DFT results

Formula, Space group, Case, Theory, Result
SrPbLaTaO6, Cm, -, SevenNet-0 (machine-learned potential), formation energy from the elements -2.7 eV atom⁻¹
BeZn2PbTe4, P-42m, -, r2SCAN, formation energy from the elements -0.3 eV atom⁻¹
Br6 I3 Li1 Na2, C2/m, -, EV93, electron effective mass 0.45 m₀
ordered K1.5Na0.5Te2O5, Pm, -, PBEsol, mean atomic volume 21 Å3/atom
Sr2Au2ZnSi5, Amm2, +1% uniaxial strain along [100], LDA, "near-Fermi-level density of states (DOS, window half-width ≈ 0.2 eV) 0.354 states/eV per atom; strain energy 0.381 meV per atom; applied uniaxial stress (σ > 0 for tension) 0.730 GPa"
Rb2AgAlBr6, Fm-3m, -, PBEsol, mean atomic volume 29 Å3/atom
Be1 Mg2 Se4 Zn1, I-42m, -, PBEsol, electron effective mass 0.17 m₀
Cd1 Pd7, Fm-3m, -2.4% uniaxial strain along [110], HISS, calculated energy band gap 0.0 eV
Ir1 K1 Te2, P-3m1, -, PBEsol, bulk modulus 50 GPa
RbLiTeBr6, P312, -, HSE06, electron effective mass 1.60 m₀
Ba1 Cu2 Ge1 S4, P3_121, -0.8% biaxial strain in the (0001) plane, r2SCAN, total (electronic + ionic) dielectric constant 10
Ba2 Hf1 O1 S3, Immm, -, PBEsol, formation energy from the elements -2.4 eV atom⁻¹